{"formula": "AlF3(s)", "sg": "R-3c", "case": "etch reaction AlF3(s) + 3 CF3COOH(g) → Al(CF3COO)3(g) + 3 HF(g)", "xc": "r2SCAN+rVV10", "overall reaction energy per atom removed [eV]": 3.35}
{"formula": "SrF2(s)", "sg": "Fm-3m", "case": "etch reaction SrF2(s) + CH3COOH(g) → SrF(CH3COO)(g) + HF(g)", "xc": "RPBE//r2SCAN+rVV10", "remark": "only r2SCAN+rVV10 has a lab check's verdict", "overall reaction energy per atom removed [eV]": 3.05}
{"formula": "amorphous ZrF4", "case": "reaction Zr* + 4 F* + 4 Hhfac(g) → Zr vacancy + Zr(hfac)4(g) + 4 HF(g) at a top Zr atom (originally bonded to 6 F), 1.39 nm² cell", "xc": "rev-vdW-DF2//r2SCAN+rVV10", "remark": "r2SCAN+rVV10 missed its lab check on which materials etch; one site of one small amorphous model", "overall reaction energy per atom removed [eV]": 2.19}
{"formula": "ZnF2(s)", "sg": "P42/mnm", "case": "etch reaction ZnF2(s) + 2 THF(g) → ZnF2(THF)2(g)", "xc": "rev-vdW-DF2//r2SCAN+rVV10", "remark": "only r2SCAN+rVV10 has a lab check's verdict", "overall reaction energy per atom removed [eV]": 0.78}
{"formula": "ZrF4 (β polymorph), (100) surface", "case": "reaction Zr* + 4 F* + 3 CH3COOH(g) → Zr vacancy + ZrF(CH3COO)3(g) + 3 HF(g) at a top Zr atom (originally bonded to 6 F), 1.54 nm² slab cell", "xc": "ωB97M-V//r2SCAN+rVV10", "remark": "r2SCAN+rVV10 missed its lab check on which materials etch", "overall reaction energy per atom removed [eV]": 3.66}
{"formula": "fivefold site of GaF3(01-12)", "case": "reaction Ga* + 3 F* + SiBr4(g) → Ga vacancy + GaF2Br(g) + SiFBr3(g) at a top Ga atom (originally bonded to 5 F), 2.01 nm² slab cell", "xc": "rev-vdW-DF2//r2SCAN+rVV10", "remark": "r2SCAN+rVV10 missed its lab check on which materials etch", "overall reaction energy per atom removed [eV]": 2.70}
{"formula": "LaCl3(10-10)", "case": "reaction La* + 3 Cl* + 3 H2O(g) → La vacancy + La(OH)3(g) + 3 HCl(g) at a top La atom (originally bonded to 8 Cl), 1.96 nm² cell", "xc": "HSE06-D3(BJ)//r2SCAN+rVV10", "remark": "r2SCAN+rVV10 missed its lab check on which materials etch", "overall reaction energy per atom removed [eV]": 7.24}
{"formula": "bulk Al2O3", "sg": "R-3c", "case": "etch reaction 1/2 Al2O3(s) + 3 HCl(g) + NMe3(g) → AlCl3(NMe3)(g) + 1.5 H2O(g)", "xc": "HSE06-D3(BJ)//r2SCAN+rVV10", "remark": "only r2SCAN+rVV10 has a lab check's verdict", "overall reaction energy per atom removed [eV]": -0.35}
{"formula": "MgF2(s)", "sg": "P42/mnm", "case": "etch reaction MgF2(s) + 2 THF(g) → MgF2(THF)2(g)", "xc": "rev-vdW-DF2//r2SCAN+rVV10", "remark": "only r2SCAN+rVV10 has a lab check's verdict", "overall reaction energy per atom removed [eV]": 1.63}
{"formula": "fivefold site of ScF3(100)", "case": "reaction Sc* + 3 F* + 3 CH3SH(g) → Sc vacancy + Sc(SCH3)3(g) + 3 HF(g) at a top Sc atom (originally bonded to 5 F), 1.62 nm² slab cell", "xc": "r2SCAN+rVV10", "remark": "this method missed its lab check on which materials etch; includes a rearrangement of the surface; the vacancy's form may be peculiar to r2SCAN+rVV10", "overall reaction energy per atom removed [eV]": 8.21}
{"formula": "fluorine-terminated m-ZrO2(-111) with a F surface density of 18.0 nm⁻²", "case": "reaction Zr* + 4 F* + 4 Htfac(g) → Zr vacancy + Zr(tfac)4(g) + 4 HF(g) (tfac = trifluoroacetylacetonate) at a top Zr atom (originally bonded to 6 F; already out on the surface, 6.4 Å from its lattice site), 1.33 nm² cell of a rebuilt version of the surface", "xc": "rev-vdW-DF2//r2SCAN+rVV10", "remark": "r2SCAN+rVV10 missed its lab check on which materials etch; the surface has many rebuilt forms, and lower ones may exist; the surface is metastable, as it has a lower form", "overall reaction energy per atom removed [eV]": 2.14}
{"formula": "NiF2(s)", "sg": "P42/mnm", "case": "etch reaction NiF2(s) + 2 PMe3(g) → NiF2(PMe3)2(g)", "xc": "rev-vdW-DF2//r2SCAN+rVV10", "remark": "only r2SCAN+rVV10 has a lab check's verdict", "overall reaction energy per atom removed [eV]": -0.78}